First-principles data

At the DFT (r2SCAN) level, Hf on In's site next to a vacancy of Ga in InGaZnO4 in P2/m (with its cations ordered, on the In site with 6 O neighbours at a mean 2.19 Å, net spin 2 μB at charge 0 and 1 μB at charge -1) (remark: one charge is never the lowest (negative U); such values missed their lab check) shows an energy released on relaxing charge state 0 from the equilibrium geometry of charge state -1 to its own of 0.42 eV, a dimensionless Huang–Rhys coupling constant S for the defect relaxing in charge state 0 from its charge -1 geometry of 11, a ħΩ (charge 0, 0/-1 configuration coordinate) of 21 meV, an energy released on relaxing charge state -1 from the equilibrium geometry of charge state 0 to its own of 0.46 eV, a dimensionless Huang–Rhys coupling constant S for the defect relaxing in charge state -1 from its charge 0 geometry of 13 and a ħΩ (charge -1, 0/-1 configuration coordinate) of 21 meV.
According to DFT (r2SCAN), N on O's site next to a vacancy of O in β-Ga2O3 in C2/m (on the O site with 3 Ga neighbours at a mean 1.91 Å and the O site with 4 Ga neighbours at a mean 2.01 Å, net spin 0 μB at charge +1 and 1 μB at charge 0, in a metastable form at charge +1) (remark: one charge is never the lowest (negative U); from an extrapolated curve; such values missed their lab check) has an energy released on relaxing charge state 0 from the equilibrium geometry of charge state +1 to its own of 2.52 eV.
According to HISS, C on Si's site next to Sb on Si's site in diamond cubic Si in Fd-3m (net spin 0 μB at charge +1 and 1 μB at charge 0) (remark: the pair isn't bound at some charges; from an extrapolated curve; such values missed their lab check) has an energy released on relaxing charge state 0 from the equilibrium geometry of charge state +1 to its own of 0.39 eV and a dimensionless Huang–Rhys coupling constant S for the defect relaxing in charge state 0 from its charge +1 geometry of 18.
At the DFT (r2SCAN) level, the (B<sub>Al</sub> + V<sub>N</sub>) complex in AlN (aluminium nitride) (spin-polarized, total moment 1 μB at charge state 0 and 0 μB at charge state -1) (remark: a lower electronic state was found; such values missed their lab check) shows an energy released on relaxing charge state 0 from the equilibrium geometry of charge state -1 to its own of 1.77 eV and an energy released on relaxing charge state -1 from the equilibrium geometry of charge state 0 to its own of 1.30 eV.
At the DD-r2SCAN level, the (S<sub>O</sub> + Li<sub>i</sub>) complex in alpha-quartz silicon(IV) oxide (spin-polarized, total moment 1 μB at charge state 0 and 0 μB at charge state -1) (remark: one charge is never the lowest (negative U); such values missed their lab check) shows an energy released on relaxing charge state 0 from the equilibrium geometry of charge state -1 to its own of 2.28 eV, a dimensionless Huang–Rhys coupling constant S for the defect relaxing in charge state 0 from its charge -1 geometry of 82, a ħΩ (charge 0, 0/-1 configuration coordinate) of 25 meV, an energy released on relaxing charge state -1 from the equilibrium geometry of charge state 0 to its own of 1.93 eV, a dimensionless Huang–Rhys coupling constant S for the defect relaxing in charge state -1 from its charge 0 geometry of 64 and a ħΩ (charge -1, 0/-1 configuration coordinate) of 26 meV.
According to HISS, Ge on Al's site in α-Al2O3 in R-3c (net spin 1 μB at charge 0 and 0 μB at charge -1) (remark: one charge is never the lowest (negative U); such values missed their lab check) has an energy released on relaxing charge state 0 from the equilibrium geometry of charge state -1 to its own of 1.80 eV, a dimensionless Huang–Rhys coupling constant S for the defect relaxing in charge state 0 from its charge -1 geometry of 30, a ħΩ (charge 0, 0/-1 configuration coordinate) of 53 meV, an energy released on relaxing charge state -1 from the equilibrium geometry of charge state 0 to its own of 1.96 eV, a dimensionless Huang–Rhys coupling constant S for the defect relaxing in charge state -1 from its charge 0 geometry of 34 and a ħΩ (charge -1, 0/-1 configuration coordinate) of 52 meV.
According to DFT (r2SCAN), the Ta<sub>Hf</sub> defect in HfZrO<sub>4</sub> (hafnium zirconate) in Pc, monoclinic (spin-polarized, total moment 2 μB at charge state -1 and 1 μB at charge state -2) (remark: one charge is never the lowest (negative U); from an extrapolated curve; such values missed their lab check) has an energy released on relaxing charge state -2 from the equilibrium geometry of charge state -1 to its own of 1.37 eV and a dimensionless Huang–Rhys coupling constant S for the defect relaxing in charge state -2 from its charge -1 geometry of 54.
According to HISS, Al on Ga's site next to a vacancy of N in wurtzite GaN in P63mc (net spin 1 μB at charge +2 and 0 μB at charge +1) (remark: one charge is never the lowest (negative U); the pair isn't bound at some charges; such values missed their lab check) has an energy released on relaxing charge state +2 from the equilibrium geometry of charge state +1 to its own of 0.97 eV, a dimensionless Huang–Rhys coupling constant S for the defect relaxing in charge state +2 from its charge +1 geometry of 36, a ħΩ (charge +2, +2/+1 configuration coordinate) of 24 meV, an energy released on relaxing charge state +1 from the equilibrium geometry of charge state +2 to its own of 1.05 eV, a dimensionless Huang–Rhys coupling constant S for the defect relaxing in charge state +1 from its charge +2 geometry of 35 and a ħΩ (charge +1, +2/+1 configuration coordinate) of 27 meV.
At the hybrid DFT (HSE06) level, the Ru<sub>Si</sub> defect in 4H-carborundum (Si_h site, net magnetic moment 0 μB when the charge is 0 and 1 μB when it is -1) (remark: such values missed their lab check) shows an energy released on relaxing charge state 0 from the equilibrium geometry of charge state -1 to its own of 0.29 eV, a dimensionless Huang–Rhys coupling constant S for the defect relaxing in charge state 0 from its charge -1 geometry of 3.5, a ħΩ (charge 0, 0/-1 configuration coordinate) of 72 meV, an energy released on relaxing charge state -1 from the equilibrium geometry of charge state 0 to its own of 0.28 eV, a dimensionless Huang–Rhys coupling constant S for the defect relaxing in charge state -1 from its charge 0 geometry of 3.5 and a ħΩ (charge -1, 0/-1 configuration coordinate) of 71 meV.
At the HISS level, the Au<sub>Zr</sub> defect in monoclinic zirconium(IV) oxide in P2<sub>1</sub>/c, monoclinic (spin-polarized, total moment 1 μB at charge state -4 and 0 μB at charge state -5) (remark: it has rearranged away from the named sites; one charge is never the lowest (negative U); an unsure charge correction; such values missed their lab check) shows an energy released on relaxing charge state -4 from the equilibrium geometry of charge state -5 to its own of 1.25 eV, a dimensionless Huang–Rhys coupling constant S for the defect relaxing in charge state -4 from its charge -5 geometry of 59, a ħΩ (charge -4, -4/-5 configuration coordinate) of 18 meV, an energy released on relaxing charge state -5 from the equilibrium geometry of charge state -4 to its own of 1.55 eV, a dimensionless Huang–Rhys coupling constant S for the defect relaxing in charge state -5 from its charge -4 geometry of 61 and a ħΩ (charge -5, -4/-5 configuration coordinate) of 22 meV.
At the DFT (r2SCAN) level, Sn on C's site next to interstitial H in C in Fd-3m (net spin 1 μB at charge 0 and 0 μB at charge -1) (remark: the pair isn't bound at some charges; such values missed their lab check) shows an energy released on relaxing charge state 0 from the equilibrium geometry of charge state -1 to its own of 0.26 eV, a dimensionless Huang–Rhys coupling constant S for the defect relaxing in charge state 0 from its charge -1 geometry of 4.4, a ħΩ (charge 0, 0/-1 configuration coordinate) of 59 meV, an energy released on relaxing charge state -1 from the equilibrium geometry of charge state 0 to its own of 0.31 eV, a dimensionless Huang–Rhys coupling constant S for the defect relaxing in charge state -1 from its charge 0 geometry of 4.4 and a ħΩ (charge -1, 0/-1 configuration coordinate) of 71 meV.
At the hybrid DFT (HSE06) level, the (Ba<sub>Hf</sub> + Ta<sub>Hf</sub>) complex in monoclinic hafnium(IV) oxide (M<sub>tot</sub> = 1 μ_B at q = 0, M<sub>tot</sub> = 0 μ_B at q = -1, metastable state at q = -1) (remark: one charge is never the lowest (negative U); such values missed their lab check) shows an energy released on relaxing charge state 0 from the equilibrium geometry of charge state -1 to its own of 1.21 eV, a dimensionless Huang–Rhys coupling constant S for the defect relaxing in charge state 0 from its charge -1 geometry of 49, a ħΩ (charge 0, 0/-1 configuration coordinate) of 20 meV, an energy released on relaxing charge state -1 from the equilibrium geometry of charge state 0 to its own of 1.63 eV, a dimensionless Huang–Rhys coupling constant S for the defect relaxing in charge state -1 from its charge 0 geometry of 64 and a ħΩ (charge -1, 0/-1 configuration coordinate) of 22 meV.
According to hybrid DFT (HSE06), the (S<sub>As</sub> + V<sub>As</sub>) complex in GaAs (gallium monoarsenide) (spin-polarized, total moment 1 μB at charge state +1 and 0 μB at charge state 0) (remark: one charge is never the lowest (negative U); such values missed their lab check) has an energy released on relaxing charge state 0 from the equilibrium geometry of charge state +1 to its own of 0.36 eV.
According to hybrid DFT (HSE06), Sn on In's site next to a vacancy of O in bixbyite In2O3 in Ia-3 (on the In site with 6 O neighbours at a mean 2.19 Å, net spin 1 μB at charge +2 and 0 μB at charge +1) (remark: one charge is never the lowest (negative U); the pair isn't bound at some charges; such values missed their lab check) has an energy released on relaxing charge state +2 from the equilibrium geometry of charge state +1 to its own of 0.84 eV, a dimensionless Huang–Rhys coupling constant S for the defect relaxing in charge state +2 from its charge +1 geometry of 38, a ħΩ (charge +2, +2/+1 configuration coordinate) of 18 meV and a ħΩ (charge +1, +2/+1 configuration coordinate) of 20 meV.